Calculated properties

ordered Hf0.5Zr0.5O2 (Pc), H_i–C_O center, polar orthorhombic phase, Hf and Zr in alternate (001) planes, charge -1, on the O site with 2 Hf at 2.12 to 2.24 Å and 2 Zr at 2.15 to 2.26 Å by r²SCAN -> Bader charge of Hf (one atom 2.1 Å from the defect's centre) 2.55 e, Bader charge of Zr (mean over 2 atoms 2.2 Å from the defect's centre) 2.54 e, Bader charge of O (one atom 2.3 Å from the defect's centre) -1.33 e, Bader charge of O (one atom 2.4 Å from the defect's centre) -1.34 e, Bader charge of O (mean over 2 atoms 2.6 Å from the defect's centre) -1.33 e, Bader charge of Hf (one atom 2.8 Å from the defect's centre) 2.60 e
reaction EtCpH* → (EtCp)* + H* on Ru/Si-terminated CsCl-type RuSi(110), EtCpH: 1-ethylcyclopentadiene by optB88-vdW//rev-vdW-DF2 (remark: not checked against measurements) -> reaction energy (each species adsorbed separately) 0.20 eV
gas-phase reaction e + Lu(OH) → Lu⁺ + OH + 2e by B2GP-PLYP-D3(BJ)//ωB97X-D3(BJ) (remark: not checked against measurements) -> thermochemical threshold energy at 0 K 11.26 eV
reduced-density amorphous InGaZnO4 (ρ = 5.24 g cm⁻³), O atom (bonded to 1 In, 1 Ga and 1 Zn; 3.18 Å from the defect) at an O vacancy holding one H (charge +1; as H on metal; the missing O was bonded to 2 Ga and 1 Zn; nearest metals Ga at 1.8 Å, Ga at 2.1 Å, Zn at 2.7 Å, In at 3.6 Å and In at 3.9 Å) by HSE06 on r2SCAN geometries (remark: such values missed their lab check; a learned potential made the glass) -> quadrupole coupling C_Q of ¹⁷O 5.58 MHz
reaction AlCpI* → Al(Cp)* + I* on Al/Ni-terminated NiAl(110) by r2SCAN+rVV10//rev-vdW-DF2 (remark: this method puts whole depositions too far uphill) -> reaction energy (each species adsorbed separately) -0.73 eV
pristine Mo(110), ordered monolayer of the amine C6H7N (R-NH2 → RNH2*, R = phenyl), 4.09 molecules per nm², 2 per cell by r2SCAN+rVV10 on rev-vdW-DF2 geometries (remark: not checked against measurements) -> reaction energy per molecule (from the uncoated surface and the gas, negative if favourable) -1.33 eV, work function of the uncoated surface 4.77 eV
non-crystalline SiO2 with 4.1 surface OH groups per square nanometer, reaction O-H* + HBpin → O-B(pin)* + H2 (HBpin = pinacolborane), 1.45 nm² cell, gas at 10 Pa by transition-state theory on optB88-vdW//r2SCAN+rVV10 (remark: r2SCAN+rVV10 missed its lab check on sticking probabilities; one patch of a glass that a learned potential made; the slab has a lower form) -> Arrhenius activation energy of the reaction from the adsorbed state (250 °C) 1.32 eV, log10 of the rate constant of the reaction from the adsorbed state in s⁻¹ (250 °C) -1.5, log10 of the reverse rate constant in s⁻¹ (250 °C) -3.1, log10 of the reaction probability per collision (250 °C) -8.1
non-crystalline Al2O3 with 7.2 surface OH groups per square nanometer, MoO2Cl2 adsorbed on a full inhibitor layer of aniline (bound by aniline + OH* → C6H6N* + H2O; 4.5 per nm²), less one molecule per cell,, 1.11 nm² cell by HSE06-D3(BJ)//r2SCAN+rVV10 (remark: not checked against measurements; one patch of a glass that a learned potential made; the slab has a lower form) -> molecular adsorption energy (negative if bound) -0.57 eV
N dangling bond (backed by two Si) near the interface of Si3N4 on Si(001), 4.4 Å into the amorphous Si3N4 from interface 1 by TASK (remark: one site in one model; one charge is only metastable; the glass itself may hold the carrier; the same calculation in HSE06 missed its lab check) -> transition level above valence band of Si (0/-1) -0.54 eV
amorphous 3:1:2 indium-gallium-zinc oxide, O atom (bonded to 2 In, 1 Ga and 1 Zn at 1.90 to 2.15 Å), defect-free, quenched sample 3 by r2SCAN with semicore states (remark: such values missed their lab check; a learned potential made the glass) -> quadrupole coupling C_Q of ¹⁷O 1.35 MHz
polar orthorhombic (Pca21) ZrO2 with Ba on 3.12% of the cation sites and compensating vacancies on 1.56% of the O sites, (001) film at -1% biaxial strain, one quasi-random Zr31BaO63 cell, single domain, axis 1 the long one and 3 along the polarization as counted from fluorite by GGA-PBEsol (remark: not checked against measurements) -> elastic constant C44 81 GPa, elastic constant C55 83 GPa, elastic constant C66 116 GPa
Ge-doped polar orthorhombic ZrO2 (Pca2₁) with Ge on 6.25% of cation sites, (001) film at -2% biaxial strain, one quasi-random Zr30Ge2O64 cell by r2SCAN+rVV10 -> density 6.159 g/cm³, effective polar phonon frequency 312 cm-1
pristine Ir(111), surface Ir atom (bonded to H and 9 Ir, and to Si of the adsorbate; 0.1 Å above the adsorbate-free surface's top heavy atom; one of 3 alike) beside reacted SiH3(NEt2) (split into C4H10NSi (on Ir) and 3 × H (on Ir)), coverage 0.98 per nm² by RPBE ΔSCF on r2SCAN+rVV10 geometries (remark: its lab check passed, but had no case like this; other products may be lower) -> core-level Ir 4f7/2 binding energy (from the Fermi level, calibrated to one measured line) 60.49 eV, core-level Ir 4f7/2 binding-energy shift (relative to the substrate's own line) -0.32 eV
cyclo-CH2CH2CH2CHCH adsorbed on Ru(10-15) by rev-vdW-DF2 (remark: this method missed its lab check on binding energies) -> harmonic free energy of adsorption at 10 Pa (200 °C) -0.67 eV, harmonic free energy of adsorption at 10 Pa (300 °C) -0.40 eV, harmonic free energy of adsorption at 10 Pa (400 °C) -0.13 eV
Si(111), with one F on each top Si atom, etch step F(g) → F (on the site's own Si), with none of the surface's bonds parted (the first reaction of F• near the Si-Si back bond of (*Si)3SiF), 1.15 nm² cell by r2SCAN+rVV10 (remark: its electronic state is in doubt) -> length of the new Si-F bond in the product 1.62 Å
amorphous 4:1:1 indium-gallium-zinc oxide, In atom (bonded to 6 O at 2.07 to 2.38 Å), defect-free, quenched sample 3 by HSE06 on r2SCAN geometries (remark: such values missed their lab check, which had only other elements; a learned potential made the glass) -> quadrupole coupling C_Q of ¹¹⁵In 214 MHz
aqueous half-reaction [MoO2F2(OH)]⁻ + H2O + e⁻ ⇌ [MoOF2(OH)3]²⁻ by PBE0-D3(BJ)/SMD//B3LYP-D4 with no outer waters and a literature proton hydration energy (remark: the same calculation in ωB97M-V/SMD missed its lab check; the method's mean absolute error on like measurements is 0.38 V) -> standard reduction potential vs SHE -0.85 V
reaction Zn(hfac)* → Zn* + hfac* on Rh(111), hfac: hexafluoroacetylacetonate by optB88-vdW//rev-vdW-DF2 (remark: the same calculation in rev-vdW-DF2 missed its lab check) -> activation barrier from the adsorbed reactant 0.21 eV
Ge-doped 3C-SiC (F-43m) with 3.12% of the Si sites substituted (1.5×10²¹ cm⁻³), periodic array of neutral dopants, at the undoped r2SCAN lattice, no spin-orbit coupling by r²SCAN (remark: not checked against measurements) -> shift of the valence band edge on doping (aligned at the host's cores) 0.010 eV, spectral weight kept by the valence band edge 99 %, share of the valence band edge on Ge 1.3 %, shift of the conduction band edge on doping (aligned at the host's cores) 0.021 eV, spectral weight kept by the conduction band edge 99 %, share of the conduction band edge on Ge 2.4 %
Hf1 O2 (Pca21), point defect Si_Hf, charge -1, spin 1/2, about C1 symmetry, nucleus: Hf with 7 O at 2.10 to 2.25 Å, 3.28 Å from the atom with the most spin by PBEsol on HSE06 geometries (remark: the electron may be partly the host's own) -> net spin on the atom (in its Voronoi cell) 0.010 electrons
Mo substituting for Sc at the Σ5 (210)[001] symmetric tilt grain boundary in L12 Al3Sc, 2.68 solute atoms per nm² by PBEsol + Landauer transport (remark: the same calculation in r2SCAN missed its lab check on pure metals' clean boundaries; may not be converged) -> specific resistance added to the clean boundary's 0.71 fΩ m², specific resistance 2.19 fΩ m², mean electron reflection probability 55.9 %, Landauer conductance per area 0.2554 ×10¹⁵ S/m²
amorphous Si4O5N2, reaction Si-O + HF → Si-F + H-O of one molecule with one Si-O bond, at one 1.59 Å bond picked as typical, with the attacked Si bonded to 4 O, and the leaving O to 2 Si at an angle of 128° to the bond, at the transition state by r2SCAN+rVV10 (remark: a learned potential made the glass; the attacked bond doesn't fully break; a higher saddle may lie on the way) -> Bader charge of the attacked Si 3.28 e, Bader charge of the leaving O -1.58 e, Bader charge of the molecule's F -0.81 e, Bader charge of the transferred H 0.70 e
atomic H adsorbed on Al-terminated θ-CuAl2(001) precovered with 2.7 (Cp) per nm², 1.83 nm² cell by r2SCAN+rVV10//rev-vdW-DF2 (remark: the same calculation in rev-vdW-DF2 missed its lab check on clean surfaces) -> formation energy (against H2(g)) -0.15 eV
SiO2-on-silicon system with (111) substrate orientation, O atom (bonded to 2 Si at 1.61 to 1.64 Å with an angle of 151°; 4.1 Å from the defect's centre; 0.9 Å into the amorphous SiO2 from the interface) at a Si dangling bond (backed by three Si, a centre of the Pb family) (charge +1; 1.2 Å into the Si from the interface) in a stack by HSE06 ΔSCF (remark: atoms' shifts narrowly missed their lab check; one small model of the interface) -> core-level O 1s binding-energy shift (relative to the same atom without the defect) 0.34 eV
amorphous Si3N4 with 4.3 NH2 and 4.3 NH per nm², reaction WCl5 → WCl5* (in which the surface's Si-N bond parts), 1.16 nm² cell by optB88-vdW//r2SCAN+rVV10 (remark: r2SCAN+rVV10 missed its lab check on barriers; its edge-sharing tetrahedra may be unusually reactive; one patch of a glass that a learned potential made; the slab has a lower form) -> transition-state energy (relative to the separated reactants) -1.14 eV
monolayer BN on a polar monolayer of α-In2Se3-type Ga2Se3, √7×√7 on √3×√3 cells, rotated by 11°, the polar layer strained to fit, the polar layer's dipole away from BN, which lies on its sixfold side by rev-vdW-DF2 (remark: not checked against measurements) -> interlayer binding energy 15.26 meV/Å², interlayer spacing between the facing atomic planes 3.430 Å, electrostatic potential step (vacuum above minus below) -0.874 V
polar orthorhombic (Pca21) HfO2 with Ca on 3.12% of the cation sites and compensating vacancies on 1.56% of the O sites, (111) film at -1% biaxial strain, one quasi-random Hf31CaO63 cell, uniform polarization reversal with the polar and spacer layers swapping roles by r²SCAN (remark: the same calculation in r2SCAN+rVV10 missed its lab check; real films switch at far lower fields) -> intrinsic coercive field from the path's steepest slope (forward) 14.2 MV/cm, intrinsic coercive field from the path's steepest slope (backward) 12.5 MV/cm
monolayer GeS (SnS type), at +2% strain along the zigzag axis with the other axis held, relaxed from a polar start by PBEsol with spin-orbit coupling (remark: not checked against measurements) -> valence band maximum relative to the vacuum above (at 0.75 of the way from Γ to X) -4.785 eV, conduction band minimum relative to the vacuum above (at 0.80 of the way from Γ to X) -3.342 eV
a 3-atom Ti cluster on Al(111), lowest form found, unreacted with the surface by GGA-PBEsol (remark: the same calculation in r2SCAN+rVV10 missed its lab check; its magnetic state differs between methods) -> binding energy per atom against isolated adatoms (positive if bound) 1.03 eV, energy to detach one atom as an isolated adatom 1.70 eV, energy per atom relative to the bulk metal 1.08 eV, binding energy per atom against free atoms (positive if bound) 4.74 eV
amorphous WO3 with 4.1 × 10¹⁴ OH/cm² (model of W native oxide), reaction O-H* + Si(nPr)(OMe)3 → O-Si(nPr)(OMe)2* + MeOH (Si(nPr)(OMe)3 = trimethoxy(propyl)silane), 1.46 nm² cell by r2SCAN+rVV10 (remark: one patch of a glass that a learned potential made) -> length of the new Si-O bond in the product 1.66 Å
Ti(C6H6) adsorbed on Si-terminated C54-TiSi2(111) precovered with 17.6 Si per nm², 1.82 nm² cell by RPBE//rev-vdW-DF2 (remark: the same calculation in rev-vdW-DF2 missed its lab check on clean surfaces; the surface itself rearranges; the layer rearranges into a lower form than its reference; an adsorbed state may be short-lived; the layer is metastable) -> formation energy (against Ti(s), CH4(g) and H2(g)) 6.09 eV
Ti2N (P42/mnm), Ru migration by the vacancy mechanism, on Ti's site, paired with a vacancy of Ti by HSE06 on r2SCAN geometries (remark: not checked against measurements; a hybrid on so coarse a k-mesh is unreliable in a metal; activation energies built on it missed their lab check) -> migration barrier (in all three dimensions) 2.86 eV, top of the highest hop in which the guest moves (above the lowest guest-vacancy pair) 2.86 eV